DFT results

[DD-r2SCANH] cubic V₂HfO₇ [Pa3̄], germanium atom occupying an oxygen lattice site (next to 2 V), on 1 of 28 sublattice sites: calculated energy gap between occupied and unoccupied states = 2.384 eV, net spin magnetization integrated over the cell = 2 Bohr magnetons
[vdW-DF2] 1T-TiS₂ [P3̄m1], bismuth atom occupying a sulfur lattice site, on 1 of 18 sublattice sites: calculated energy gap between occupied and unoccupied states = 0.000 eV
[DFT-HSE06] orthorhombic AlZnNO [Pmc2₁], arsenic atom occupying an oxygen lattice site, on 1 of 8 sublattice sites: calculated energy gap between occupied and unoccupied states = 0.941 eV, net spin magnetization integrated over the cell = 1 Bohr magnetons, maximum local spin moment = 0.327 Bohr magnetons
[DFT-HSE06] rhombohedral TiTlCs₂Cl₆ [R3̄], tellurium atom occupying a chlorine lattice site, on 1 of 18 sublattice sites: calculated energy gap between occupied and unoccupied states = 2.238 eV, net spin magnetization integrated over the cell = 2 Bohr magnetons, maximum local spin moment = 0.878 Bohr magnetons
[AM05] B4N3P [Amm2], Si substituting for P, 1 in 8: calculated energy gap between occupied and unoccupied states = 0.000 eV
[DD-r2SCANH] triclinic ZnN₆ [P1], indium atom occupying a zinc lattice site, on 1 of 4 sublattice sites: calculated energy gap between occupied and unoccupied states = 3.011 eV, net spin magnetization integrated over the cell = 1 Bohr magnetons, maximum local spin moment = 0.221 Bohr magnetons
[DFT-HSE06] beta-Ge₃N₄, silver atom occupying a germanium lattice site, Ag doping level: 8.33%: calculated energy gap between occupied and unoccupied states = 1.338 eV, net spin magnetization integrated over the cell = 1 Bohr magnetons, maximum local spin moment = 0.614 Bohr magnetons
[PBE0-1/3] monoclinic AgNCO [P2₁/m], selenium atom occupying a carbon lattice site, on 1 of 8 sublattice sites: calculated energy gap between occupied and unoccupied states = 3.456 eV